Computed values

| compound | symmetry | method | formation energy [eV/atom] |
|---|---|---|---|
| ThZrBi | C2/m | r²SCAN+rVV10 | -0.4 |
| SrHfGe2O7 | C2 | r²SCAN+rVV10 | -2.7 |